When c-Si (Fd-3m) at a substitutional Ti doping level of 3.9×10²⁰ cm⁻³ (atomic fraction 0.781%) (regularly spaced neutral dopants, constrained to the pristine r2SCAN cell, no SO coupling) is calculated with TASK on r2SCAN geometries (remark: not checked against measurements), the mean E − E_VBM of the Ti d level in the CB is 1.49 eV, the E_min − E_VBM for the Ti d level in the conduction band is 0.97 eV, the maximum energy of the Ti d band within the conduction band (VBM = 0) is 2.21 eV, the proportion of states occupied in the conduction-band Ti d level is 0.0 % and the fraction of the conduction-band Ti d level localized on Ti is 53 %.